Calculations on a parallel bilayer of CdCl2 on GaSe in AbbA CaB stacking (sites lettered from the bottom, anions in capitals, strained to a common lattice) with rev-vdW-DF2 (remark: not checked against measurements; sensitive to the choice of valence shells) yield an energy difference from the AbbA BcA-stacked bilayer of -1.05 meV per unit cell and an interlayer distance between facing atomic planes of 3.105 angstrom.

Calculations on Si on N's site next to interstitial H in beta-Si3N4 (space group P63/m) (on the N site with 3 Si neighbours at a mean 1.74 Å, net spin 1 μB at charge -1 and 0 μB at charge -2, in a metastable form at charge -2) with HISS + one-dimensional multiphonon theory with HSE06 coupling (remark: one charge is never the lowest (negative U); the pair isn't bound at some charges; depends on where the coupling is taken; such values missed their lab check badly, and real capture can be far faster) yield an electron capture cross section by direct multiphonon emission at 300 K for the defect in charge state -1 of 8.2e-18 cm².

Calculations on aqueous [Sn(C2H9N2)(OH)(H2O)3]²⁺ (roughly square pyramidal, singlet, ligand bound by 1 amine N, protonated at amine N; ligand, in any protonation state: ethylenediamine) with ωB97M-V/SMD//B3LYP-D4 with no outer waters yield an energy of the highest occupied molecular orbital of -9.332 eV, an energy of the lowest unoccupied molecular orbital (which may be diffuse) of 0.607 eV, a continuum-model energy of solvation of -819.9 kJ mol⁻¹ and a dipole moment relative to the centre of mass of 9.20 D.

With DD-PBE0 on HSE06 geometries, we obtain for a defect pair of Al-site Zr and N-site O in AlN (aluminum nitride) (charge -1, spin 1/2, about Cs symmetry, nucleus: O with 3 Al at 1.78 to 1.96 Å and 1 Zr at 2.11 Å, part of the defect, 2.11 Å from the atom with the most spin) (remark: the sign means little, as η is near 1) a ¹⁷O nuclear quadrupole coupling e²Qq/h of -2.55 MHz.

Calculations on gaseous Fe(CO)2(NO)2 (name: dicarbonyldinitrosyliron) with PBE0-D3(BJ)//ωB97X-D3(BJ) (remark: not checked against measurements) yield an ionization energy without geometry relaxation of 8.14 eV.

Calculations on an O atom (neighbours Ga at 1.90 Å (which has 4 O), Ga at 1.93 Å (4 O), Zn at 2.04 Å (4 O), In at 2.33 Å (5 O); 3.16 Å from the defect) at an O vacancy (charge 0; the missing O was bonded to 2 In and 2 Zn; nearest metals In at 1.5 Å, Zn at 1.8 Å, Zn at 2.2 Å, Ga at 3.0 Å and In at 3.1 Å) in non-crystalline In–Ga–Zn oxide with [In]:[Ga]:[Zn] = 1:1:4 with LAK on r2SCAN geometries (remark: such values missed their lab check; a learned potential made the glass) yield a ¹⁷O NMR quadrupolar coupling parameter C_Q of -2.66 MHz and an electric field gradient asymmetry parameter of 0.82.

With r2SCAN+rVV10, we obtain for rock salt GaN with Be on 16.7% of the cation sites and Ge on 16.7% of the cation sites (stress-free, one quasi-random Ga32Be8Ge8N48 cell) (remark: this method missed its lab check) an E − E$_{wz}$ of 871.5 meV per formula unit.

With B3LYP-D4/C-PCM, we obtain for the first transition state in the aqueous cleavage of the Si-N bond of Si(OSiH3)2(NH2)-NHSiH3 (a cluster model of silicon oxynitride) by water (helped by NH3) (3 further explicit waters, etchant at 1 mol/L, associative path; at this point: Si-O forms and H transfer) a distance between the central Si and the leaving N of 1.734 angstrom, a modulus of the imaginary frequency ω$_i$ of 732 cm⁻¹, a bond-forming Si–O distance of 1.915 angstrom and an attack angle relative to the bond to the leaving group of 87 deg.

Calculations on Mo_3 cluster supported on a MoTe$_2$ monolayer (lowest total energy among the structures sampled, no cluster-surface reaction) with r2SCAN+rVV10 (remark: this method missed its lab check; an atom lies within the surface; includes the cost of raising sunken adatoms to the surface; rests on an intact structure that is metastable against reacting with the surface; the flat form isn't level) yield a dissociation energy for loss of one atom as an isolated adatom of -0.35 eV.

With B3LYP-D4/C-PCM with no outer waters, we obtain for [Cu(C$_8$H$_4$O$_4$)(H$_2$O)$_2$]- in aqueous media (T-shaped, singlet, ligand bound by 1 carboxyl O; ligand, in any protonation state: phthalate) a highest harmonic frequency of 3818 cm⁻¹.

With RPBE//r2SCAN+rVV10, we obtain for the reaction SnCl4(g) + H* → SnCl3* + HCl(g) (exchange with a surface group; the two bonds swap partners) at a surface Sn atom next to Ge on H/Ge(001)-(2×1) (2.56 nm² surface cell) (remark: not checked against measurements) a precursor-state adsorption energy before reaction (negative = bound) of 0.46 eV, a reaction energy from separated reactants to separated products of -0.24 eV, a product-complex energy relative to the separated reactants (products adsorbed, not yet desorbed) of -0.07 eV and a ΔE$_{des}$ of the gaseous product of -0.17 eV.

With HSE06//r2SCAN+rVV10, we obtain for the reaction NH2(surface) + 1/2 F2(g) → F(surface) + 1/2 N2(g) + H2(g) on rearranged form of α-cristobalite SiO2(101) with NH2, after replacing 3.7 NH2 per nm² by F (1.63 nm² cell) (remark: not checked against measurements; the surface is metastable, as it has a lower form) an avg. reaction energy, zero to current coverage of -2.63 eV.

With r2SCAN on r2SCAN+rVV10 geometries, we obtain for a C atom (in C3NiO3; bonded to O and Ni, and to Pt of the surface; one of 2 alike) of the adsorbed product of the step Ni(CO)4 → Ni(CO)3* + CO* on clean (111) surface of platinum (at a coverage of 0.94/nm²) (remark: the program warned about the relaxation's electronic state; the product may have lower forms) a Q$_{Bader}$ of C (ground state) of 0.95 e, a final-state Bader charge of C, including the core-hole charge of 0.26 e and a gain in QTAIM electron population of the adsorbate due to the core hole (exaggerates the charge transfer) of 1.04.

With r2SCAN on r2SCAN+rVV10 geometries, we obtain for intact adsorbed 3-hexyne on hydroxylated α-Al$_2$O$_3$(0001) (15.3 bridging OH/nm²) (at a coverage of 0.73/nm²) an E$_{vac}$(with adsorbate) − E$_{vac}$(without adsorbate) of 0.04 eV.

Calculations on the etch step COF2(g) → COF (on 1 P) + F (on 1 Ga) (COF2 breaking its C-F bond) on bare GaP(110) (1.25 nm² cell) with r2SCAN+rVV10 (remark: the path starts from an adduct; the saddle covers only a later part of the step) yield a zero-point correction to the activation barrier from the adsorbed state of -0.03 eV.

Calculations on the reaction IrCp(CO)2* → Ir(cyclo[CCHCHCHCH])(CO)2* + H* on Ir(111) precovered with 5.6 NH per nm² (surface cell area 1.61 nm²) with optB88-vdW//rev-vdW-DF2 (remark: the same calculation in rev-vdW-DF2 missed its lab check on clean surfaces' barriers; the layer has a lower arrangement that the search missed; counts from the reactant's rearranged layer; the top may be too high, as its layer is in a higher form than the reactant's; the search may have missed a lower arrangement of the layer) yield an E$_{TS}$ relative to the gas-phase reactant of -0.99 eV.

Calculations on fluorinated anatase TiO2(101), with 5.2 terminal F and 5.2 bridging F per nm², after replacing 5.2 O per nm² by 2 F each (1.16 nm² cell) with RPBE//r2SCAN+rVV10 (remark: a rebuilt layer, which a real surface needn't reach) yield a shift of the vacuum level from the unmodified surface, relative to the potential deep in the slab of 0.02 eV.

With ωB97M(2) with measured sublimation enthalpies, we obtain for the net reaction MoOCl$_4$ (gas) + 2 Al(CH$_3$)$_3$ (gas) ⟶ Mo (solid) + 2 Al(CH$_3$)Cl$_2$ (gas) + CO (gas) + 3 CH$_4$ (gas) (remark: the same calculation in ωB97M-V missed its lab check) a 298 K reaction enthalpy of -5.06 eV.

Calculations on Si-site Sc in Si$_2$N$_2$O (disilicon dinitride oxide) (space group Cmc2$_1$) (most favourable atomic arrangement for each defect charge) with DD-r2SCAN (remark: not checked against measurements) yield a lowest eigenvalue of the elastic dipole tensor in charge state -1, with the Fermi level at the VBM (positive for lattice expansion) of 7.9 eV, a middle eigenvalue of the elastic dipole tensor, charge state -1, E$_F$ at the valence band maximum (positive for lattice expansion) of 15.0 eV and a highest elastic dipole principal value for the defect with charge -1, Fermi level at the top of the valence band (expansion positive) of 20.3 eV.

With ωB97X-D3(BJ), we obtain for the gas-phase protolysis Ti(CH3)2Cp2 + HCOOH → Ti(HCOO)(CH3)Cp2 + CH4 an entropy of activation at 298 K and 1 bar (singlet pathway, from separated reactants) of -178.6 J/(mol K) and a zero-point energy of the singlet transition state relative to the separated reactants of -3.0 kJ mol⁻¹.

Calculations on a defect pair of C-site F and Si-site As in 4H-silicon carbide (4H polytype, charge +1, spin 1/2, on the hexagonal site of Si and the quasi-cubic site of C, about C1 symmetry, nucleus: F with 2 Si at 1.77 Å, part of the defect, 2.59 Å from the atom with the most spin) with HSE06 (remark: in a test radical the isotropic part was over 25% off the all-electron value) yield an isotropic part of the fluorine-19 hyperfine coupling of 397 MHz and a ¹⁹F axial hyperfine parameter (A∥ − a$_{iso}$)/2 of 38.3 MHz.

With r2SCAN with a full core hole, we obtain for an O atom (neighbours Ga at 1.85 Å (which has 4 O), Ga at 1.95 Å (4 O), In at 2.19 Å (6 O), Zn at 2.29 Å (4 O)) in amorphous In-Ga-Zn oxide (In:Ga:Zn = 2:1:1) (defect-free, quenched sample 8, 1 eV broadening, energy scale calibrated to ZnO's measured peak) (remark: such values missed their lab check; a learned potential made the glass) a leading-edge position of the O K-edge XAS at σ$_{abs}$ = 0.25 Mb of 532.64 eV, a centre of gravity of the oxygen K-edge X-ray absorption spectrum over 528–548 eV of 538.64 eV, an energy position of peak 1 of 2 in the O K-edge X-ray absorption near-edge structure of 534.3 eV and an E$_{peak}$ (O K-edge XAS, 2nd of 2 peaks) of 540.0 eV.

With HSE06 on r2SCAN geometries, we obtain for O-doped AlSb (F-43m, 5.4×10²⁰ cm⁻³, 3.12% of Sb sites substituted) (neutral dopant superlattice, lattice fixed at the undoped r2SCAN+rVV10 value, 3m site, without SOC) (remark: not checked against measurements) a total magnetization per dopant atom of 1 μB, a local magnetic moment of O of 0.03 μB and a magnetic moment on the atoms neighboring O of 0.15 μB.

With HSE06 on r2SCAN geometries, we obtain for a Ga atom (bonded to 5 O; 2.73 Å from the defect) at interstitial H (charge -1; as a hydroxyl; nearest metals Zn at 2.2 Å, Zn at 2.5 Å, Ga at 2.5 Å, Ga at 2.7 Å and Ga at 2.7 Å) in amorphous Ga-Zn mixed oxide with a molar Ga-to-Zn ratio of 2:1 (remark: such values missed their lab check; a learned potential made the glass; the structure isn't a minimum in HSE06; metals trap two of the electrons; includes a lasting rearrangement of the glass) a ⁷¹Ga QCC (C_Q) of -18.2 MHz.

Calculations on inward B diffusion at stepped Ru(10$\bar{1}$5) (θ_B = 1.0 atoms/nm², lowest surface minimum → lowest subsurface minimum ≤ 2.15 Å deep) with r2SCAN+rVV10 on rescaled rev-vdW-DF2 geometries (remark: not checked against measurements; the highest saddle may be that of a move along the surface; the saddle leads to a state with a displaced host atom) yield an energy barrier for the entire pathway, neglecting zero-point vibrational energy of 1.81 eV.

Calculations on $\mathrm{He_{i}}$ diffusion in NbAl$_3$ (niobium trialuminide) (space group I4/mmm) (at the top of the highest barrier on the 3D diffusion pathway, 1 Nb and 2 Al neighboring He) with r2SCAN yield a nearest He–Nb separation of 1.72 angstrom, a nearest He–Al separation of 1.99 angstrom, a separation of the helium atom from the closest ideal He-neighboring niobium lattice site of 1.48 angstrom and a jump length of He of 2.37 angstrom.

Calculations on the band of the O-C stretch of CH3 bonded to O (one mode per cell) at the reacting site before the step OMe* → O* + CH3* (earlier: OMe is adsorbed alone) on clean (111) surface of rhodium (cell area 1.0 nm²) with rev-vdW-DF2 (remark: not checked against measurements) yield an IR intensity per cell with the field normal to the surface of 51 km/mol.

With transition-state theory with Eckart tunneling on ωB97M-V//ωB97X-D3(BJ), we obtain for the protonolysis channel of the gas-phase Al(CH3)2Cl + (CH3)2NNH2 reaction leading to Al(CH3N(CH3)NH)(CH3)Cl + CH4 (remark: this method missed its lab check on rates) a log10 of the per-collision reaction probability at 100 °C in the high-pressure limit of -7.8, a log10 of the per-collision reaction probability at 200 °C in the high-pressure limit of -7.5, a log10 of the per-collision reaction probability at 300 °C in the high-pressure limit of -7.3 and a log10 of the per-collision reaction probability at 400 °C in the high-pressure limit of -7.2.

With RPBE on rescaled r2SCAN geometries, we obtain for the bound B–vacancy pair, with the vacancy on the Si site, in NbSi$_2$ (niobium disilicide) (space group P6$_2$22) (relative to the vacancy-free host, B adjacent to 7 Si and 5 Nb, B$_2$H$_6$ as B source and H$_2$ as by-product, pure Si as reservoir for the removed Si) (remark: not checked against measurements) an energy of solution ΔE$_{sol}$ (ZPE not included) of 1.74 eV and an impurity solution energy after r2SCAN zero-point correction of 1.36 eV.

With r2SCAN with semicore states, we obtain for a Zn atom (bonded to 4 O at 1.90 to 2.16 Å) in amorphous In-Zn mixed oxide with a molar In-to-Zn ratio of 1:2 (pristine, quenched model 6) (remark: such values missed their lab check; a learned potential made the glass) a QCC C_Q for Zn-67 of -31.0 MHz.

Calculations on an interstitial O2 molecule in amorphous In-Zn oxide (In:Zn = 2:1) (Fermi level at the conduction band minimum, against O2 gas) with HSE06 (remark: a learned potential made the glass; not checked against measurements, and a related check on crystals missed; without dispersion) yield a SD of E$_f$ over sites next to voids (q = 0) of 0.34 eV.

Calculations on the recoil ejection of F from the surface of initially clean Al(111) with 4.8 F atoms added per nm² (outermost F atom with 1 F-Al bond to the surface, recoil along the outward surface normal, 0.83 nm² cell, 0 K) with r2SCAN (remark: this method missed its lab check on differences between elements' cohesive energies) yield an energy required to fully detach neutral F without re-optimisation of any atomic positions of 7.03 eV.